First-principles data

Calculations on a surface Al atom (bonded to 3 O, and to C of the adsorbate; 0.2 Å below the adsorbate-free surface's top heavy atom) beside reacted AlMe3 (split into C2H6Al (on Al and O) and CH3 (on Al)) on clean surface of Al2O3 in the amorphous phase (surface coverage 0.90 nm⁻²) with r2SCAN ΔSCF on r2SCAN+rVV10 geometries (remark: its lab check passed, but had no case like this; one small patch, and a learned potential made the glass; other products may be lower) yield a XPS chemical shift of Al 2p3/2 from the substrate component of 0.34 eV, an initial-state Al 2p3/2 chemical shift referenced to the substrate signal of 0.15 eV and a final-state (screening) contribution to the Al 2p3/2 binding energy shift from the substrate line of 0.19 eV.